Calculated properties

When In₂Ga₂TeS₅ (Cm) is calculated with r²SCAN+D3(BJ), the directional harmonic mean hole mass ⟨1/mh*⟩⁻¹ is 0.482 m_0, the Γ-point frequency of the computational cell's topmost phonon branch is 392.2 1/cm and the ΔH_mix relative to InGaS₃ (Cmc21) and InGaTe₃ (Cmc21) is 14.15 meV atom⁻¹.

When BaSr₂O₃ (Cmcm) is calculated with r²SCAN+D3(BJ) (remark: doubtful), the directional harmonic mean hole mass ⟨1/mh*⟩⁻¹ is 0.877 m_0.